DFT results

r²SCAN molecular dynamics gives the recoil ejection of Cl from the surface of Si(100)-(2×1), with one H on each dimer atom, then modified (H replaced by Cl: 5.1 per nm²) (kick along the outward normal to the Cl atom, which has 1 Cl-Si bond to the surface and is outermost, 1.18 nm² cell at 0 K, one trajectory after a recoil of 5.07 eV) a rise of the Cl (at 10.16 fs) of 0.51 Å, a rise of the Cl (at 22.5 fs) of 1.04 Å, a rise of the Cl (at 37.9 fs) of 1.56 Å, a rise of the Cl (at 55.5 fs) of 2.02 Å and a rise of the Cl (at 81.9 fs) of 2.53 Å.
r²SCAN molecular dynamics predicts that the recoil ejection of Cl from the surface of α-cristobalite SiO2(101) with 4.9 single silanols per nm², then modified (added HCl: 0.6 per nm²) (kick along the outward normal to the Cl atom, which has 1 Cl-Si bond to the surface and lies 1.59 Å below the highest atom, 1.63 nm² cell at 0 K, one trajectory after a recoil of 6.793 eV) has a rise of the Cl (at 8.79 fs) of 0.52 Å, a rise of the Cl (at 19.29 fs) of 1.05 Å, a rise of the Cl (at 31.29 fs) of 1.55 Å, a rise of the Cl (at 44.79 fs) of 2.02 Å, a rise of the Cl (at 61.29 fs) of 2.52 Å and a rise of the Cl (at 80.79 fs) of 3.02 Å.
r²SCAN molecular dynamics gives the recoil ejection of Cl from the surface of initially clean Ru(0001) surface with Cl at a coverage of 7.9 × 10¹⁴ cm⁻² (T = 0 K, cell area A = 0.76 nm², E_recoil = 3.513 eV, outward and ⊥ surface, outermost Cl bound to 3 substrate Ru atoms, single trajectory) a rise of the Cl (at 13.79 fs) of 0.58 Å, a rise of the Cl (at 26.2 fs) of 1.02 Å, a rise of the Cl (at 44.26 fs) of 1.55 Å, a rise of the Cl (at 66.78 fs) of 2.07 Å and a rise of the Cl (at 88.73 fs) of 2.50 Å.